- AlSc2InN4 [P2/m]: WC computed band-gap energy 1.37 eV
- Mo₂Nb₂S₅Se₃ [P3m1, trigonal], under 3 GPa: rev-vdW-DF2 volume 18.1 Å^3/atom
- Ni₃S₄Sn [P-43m, cubic]: r²SCAN Poisson's ratio (Voigt–Reuss–Hill average) 0.302, polycrystalline longitudinal elastic wave velocity vl 4.145 km/s, transverse acoustic velocity vT in polycrystalline form 2.208 km/s, Debye temperature from elastic wave velocities 283.8 K
- GeP₂ [Pa-3, cubic]: r²SCAN incompressibility 85 GPa
- Mg3P2 [C2/m]: SevenNet-l3i5 (machine-learned potential) (remark: without LO-TO splitting) highest optical phonon frequency at Γ 373 1/cm
- Al₃InP₄ [Amm2, orthorhombic], biaxially strained by +2% in the (100) plane: GW (G0W0@LDA) computed smallest valence-to-conduction band gap at the same k-point 2.043 eV
- IrRu [P-3m1, trigonal], biaxially strained by -1% in the (0001) plane: GGA-PBEsol volume 13.5 Å^3/atom
- As₂OPb₄ [I4mm, tetragonal]: LDA volume 25.3 Å^3/atom